Computed values

r²SCAN predicts that MgTh₈S₁₇ in C2/m has a field gradient Vzz (Mg) of -0.87 ×10²¹ V/m², a field gradient's asymmetry (Mg) of 0.49, a quadrupole coupling size (Mg) of 4.19 MHz and a highest NQR line (Mg) of 1.20 MHz.
r2SCAN+rVV10 gives ZnInGaTeSe₃ in P1 a volume of 27.1 Å³/atom.
r²SCAN predicts that Zr₅Al₃S in P6₃/mcm has an energy of formation of -0.79 eV/atom.
r²SCAN gives CaAu₆In in Amm2 a states at the Fermi level per eV per atom of its element (Ca 3d) of 0.26, a states at the Fermi level per eV per atom of its element (Au 5d) of 0.087, a states at the Fermi level per eV per atom of its element (In 5s) of 0.16 and a states at the Fermi level per eV per atom of its element (In 5p) of 0.38.
r2SCAN+rVV10 predicts that BaPdSb₂ in Cmcm has a states at the Fermi level per eV per atom of its element (Ba 5d) of 0.20, a states at the Fermi level per eV per atom of its element (Pd 4d) of 0.19, a states at the Fermi level per eV per atom of its element (Sb 5s) of 0.031 and a states at the Fermi level per eV per atom of its element (Sb 5p) of 0.33.
r²SCAN predicts that Nb₆Mo₅Si in Immm has an electrons per atom (filled shells, Nb 4d) of 4.2, a band centre from the Fermi level (filled shells, Nb 4d) of -2.32 eV, an electrons per atom (filled shells, Mo 4d) of 5.3, a band centre from the Fermi level (filled shells, Mo 4d) of -2.17 eV, an electrons per atom (filled shells, Si 3p) of 2.9 and a band centre from the Fermi level (filled shells, Si 3p) of -3.69 eV.
r2SCAN+U predicts that CsK₂V₃F₁₂ in P-1 has a mean Bader basin volume (Cs) of 31.2 Å³, a mean Bader basin volume (K) of 21.5 Å³, a mean Bader basin volume (V) of 7.9 Å³ and a mean Bader basin volume (F) of 15.4 Å³.
r2SCAN+SOC predicts that RbLaTeSe in R3m has a valence spin splitting of 0.00 meV, a conduction spin splitting of 0.00 meV and a conduction spin splitting coefficient α of 0.05 eV Å.